DFT results

ωB97M-V/SMD//B3LYP-D4 run on the second transition state in the aqueous oxidation of the Si-H bond of SiH2(OH)-H by H2O2, 3 further explicit waters, etchant at 1 mol/L, multistep oxidation; at this point: H-O forms, Si-H breaks, O-O breaks and H transfer finished: Si-H Wiberg bond order (bond to the leaving group) = 0.67, intrinsic atomic orbital charge on the central Si = 1.08 e, intrinsic atomic orbital charge on the leaving H = -0.21 e
ωB97M-V/SMD//B3LYP-D4 run on the first transition state in the aqueous cleavage of the Si-H bond of Si(GeH3)3-H (a cluster model of SiGe) by OH⁻ with N(CH3)4⁺, 3 further explicit waters, etchant at 1 mol/L, its parts already together, associative path; at this point: Si-O forms finished: Si-H Wiberg bond order (bond to the leaving group) = 0.94, intrinsic atomic orbital charge on the central Si = 0.26 e, intrinsic atomic orbital charge on the leaving H = -0.12 e, Si-O Wiberg bond order (forming bond) = 0.13